Compound & Symmetry & Method & Result \\
\hline
Sc$_{4}$Zr$_{2}$Ru$_{2}$Al & Immm & r2SCAN & crystal density 5.27 g/cc; signed distance to the hull of all other phases (positive above) 96 meV per atom; E$_{coh}$ 5.23 eV/atom; DOS at E$_{F}$ 1.04 per eV per atom \\
Sr$_{2}$CuCrO$_{3}$S & P4/nmm & r2SCAN & crystal density 5.27 g/cc; E$_{coh}$ 5.10 eV/atom \\
ordered AgCd$_{0.5}$Zn$_{0.5}$ & Fm$\bar{3}$m & r2SCAN & crystal density 9.50 g/cc; signed distance to the hull of all other phases (positive above) 42 meV per atom; E$_{coh}$ 2.09 eV/atom; DOS at E$_{F}$ 0.25 per eV per atom \\
Ba$_{2}$CuAgBi$_{2}$ & P$\bar{6}$m2 & HSE06 & crystal density 7.36 g/cc; signed distance to the hull of all other phases (positive above) 13 meV per atom \\